Calculated properties

| crystal | space group | case | theory | remark | formation energy [eV] |
|---|---|---|---|---|---|
| Nb15Ru | Pm-3m | neutral Nb vacancy defect (site 1 of 4), 32-atom cell, Nb-rich | HSE06 | doubtful: it includes the strain energy of another functional's geometry | 3.5 |